Calculated properties

Within HSE06, the (10-13) surface of AlGeTe3 in P-31m (ending in Te over Te, half a plane of Ge, Te, Al, Te and Te, from the bulk band edges) is found to have an ionization potential of 5.7 eV.
The (0 1 0) face of orthorhombic VAgRb<sub>2</sub>S<sub>4</sub> in #70 (2 S termination above Rb<sub>2</sub>AgV) was studied in r2SCAN+rVV10, where its surface energy equals 0.4 J/m².
Within r2SCAN+rVV10, the (001) surface of UTe4Br5 in P-1 (ending in Br over Te, from the bulk band edges) is found to have an electron affinity of 4.8 eV.
A neutral Y monovacancy (VY) in B2 MgY in #221 (Y-rich) was studied in r²SCAN, where its defect formation energy equals 2.0 eV.
Within r²SCAN, the (1 0 1) face of tetragonal CuPtNiHf in #119 (a half layer of Ni termination above Hf) is found to have a work function of 4.0 eV.
The (1 0 1) face of tetragonal CaCl<sub>2</sub> (calcium dichloride) in #136 (Cl termination above Ca, from the bulk band edges) was studied in HSE06, where its ionization potential equals 8.4 eV.
Within HSE06, a random solid solution of Sr<sub>4</sub>Ir<sub>0.25</sub>Pd<sub>0.75</sub>O<sub>6</sub> in #167 is found to have a theoretical band gap of 1.7 eV.
Within r2SCAN+rVV10 with HSE06 band edges, F on O's site in Sn3O4 in P21/c (site 4e at 0.23 0.68 0.5) is found to have a transition level above valence band (+1/-1) of 1.98 eV and a transition level below conduction band (+1/-1) of 0.51 eV.